Within r2SCAN+rVV10, Ba2GaSbS5 (Pnma) is found to have a ΔE_f of -1.53 eV per atom. Ra4Hf3O10 (I4/mmm) was studied in r²SCAN, where its ΔE_f equals -3.46 eV per atom. PbZrO4 (I41/a) was studied in r2SCANh, where its ΔE_f equals -2.31 eV per atom. Within r²SCAN, Ti3C2H (P-3m1) is found to have a ΔE_f of -0.84 eV per atom. Hf2Co7 (Fmmm) was studied in r²SCAN, where its ΔE_f equals -0.20 eV per atom. ReIrBe (Ima2) (no spin) was studied in r²SCAN, where its ΔE_f equals -0.26 eV per atom. Ca3YNi8 (R3m) was studied in r²SCAN, where its ΔE_f equals -0.18 eV per atom. Within r2SCAN-L, NaPtPb2 (Cmcm) is found to have a ΔE_f of -0.32 eV per atom. Within r2SCAN+rVV10, Cu2HgSiSe2S2 (C2) is found to have a ΔE_f of -0.42 eV per atom. GdNiSi2 (Cmcm) was studied in r²SCAN, where its ΔE_f equals -0.85 eV per atom. Within r²SCAN, glaserite-type K3Na(SeO4)2 (P-3m1) is found to have a ΔE_f of -1.54 eV per atom. Within r2SCAN+rVV10, ZrSn2Se4 (Pbam) is found to have a ΔE_f of -0.91 eV per atom. Within r²SCAN, KClO4 (Pnma) is found to have a ΔE_f of -0.74 eV per atom. Measurements on it find a formation enthalpy of -433 kJ/mol (298 K). Within r²SCAN, Ni3Zn (I4/mmm) is found to have a ΔE_f of -0.11 eV per atom. Y4Al2O (I4/mmm) was studied in r²SCAN, where its ΔE_f equals -1.13 eV per atom. Within r2SCAN+rVV10, LiZnP (F-43m) is found to have a ΔE_f of -0.64 eV per atom.